Computed values

Cs5CuGe2S8 (100) (#71) / r2SCAN meta-GGA / surface energy per unit area 0.14 J m-2
CoAlB (#119) / r2SCAN meta-GGA / density ρ 5.58 g/cm3 / energy relative to competing phases 93 meV per atom / E_coh 5.10 eV per atom / electronic DOS g(EF) 0.32 per eV per atom
Y3In2 (#127) / r2SCAN meta-GGA / modulus of rigidity 38 GPa / modulus of elasticity in tension 95 GPa
Mg3FeInN4 (#60) / r2SCAN meta-GGA / cell volume per atom 12.9 Å^3/atom